1. baddeleyite (O2Zr), carbon–titanium complex (C_{O}–Ti_{Zr}), charge -1, spin 1/2, on the O site with 4 Zr at a mean 2.21 Å, about C1 symmetry, nucleus: Zr with 6 O at 2.04 to 2.32 Å and 1 C at 2.26 Å, 2.26 Å from the atom with the most spin: HSE06 hybrid DFT (remark: hardly checked against measurements for such a metal; this charge is never the stable one; the isotropic part is numerically unsure by about 3 MHz; the isotropic part lacks core polarization) isotropic ⁹¹Zr hyperfine coupling a -24.9 MHz
2. HfZrO4 (space group Pc), Sc on Hf's site, polar orthorhombic phase, Hf and Zr in alternate (001) planes, charge 0, spin 1/2, about C1 symmetry, nucleus: Zr with 7 O at 2.02 to 2.27 Å, 2.27 Å from the atom with the most spin: PBEsol on HSE06 geometries (remark: a lower, rearranged state exists; the isotropic part is numerically unsure by about 3 MHz; the isotropic part lacks core polarization) isotropic ⁹¹Zr hyperfine coupling a 5.85 MHz